{"formula": "Ga4In2O9", "sg": "P63/mcm", "xc": "HSE", "calculated band gap Eg [eV]": 3.37}
{"formula": "V2NbO6", "sg": "P21", "xc": "r²SCAN", "formation energy from the elements [eV per atom]": -2.78}
{"formula": "(041) Al11Na10KO22 surface", "sg": "Cm", "xc": "r²SCAN", "remark": "may be polar", "surface energy per unit area [J/m²]": 1.37}
{"formula": "ordered Ga0.5Al0.5As", "sg": "Pna21", "xc": "a search for surface states (r²SCAN)", "remark": "may differ on a face or cut of like energy", "calculated energy depth to which empty surface states extend into the bandgap [eV]": 0.16, "calculated energy by which filled surface states extend into the bandgap [eV]": 0.00, "calculated energy range of the band gap covered by surface states [eV]": 0.16}
{"formula": "Mn2EuCa5N6", "sg": "Pm", "xc": "r²SCAN", "magnetic moment per atom [Bohr magnetons per atom]": 0.79}
{"formula": "HfZnAsN", "sg": "P4/nmm", "xc": "HSE", "calculated direct gap Eg^dir [eV]": 1.26, "bandgap calculated with spin–orbit coupling (SOC) [eV]": 0.67}
{"formula": "La3Pt2", "sg": "R-3", "xc": "r²SCAN", "formation energy from the elements [eV per atom]": -1.05}
{"formula": "SnSi2O5", "sg": "Pnna", "xc": "HSE", "calculated direct gap Eg^dir [eV]": 4.60, "bandgap calculated with spin–orbit coupling (SOC) [eV]": 4.59, "density [g/cm³]": 3.77, "decomposition energy (negative if stable) [meV per atom]": 102}